Computed values

When Ba2CdC3N6 (C2/m, #12) is calculated with BEEF-vdW (remark: doubtful: the cell and its end members may not have kept one structure), the mixing enthalpy with respect to R-3m CdCN2 and R-3m BaCN2 is 20.69 meV/atom.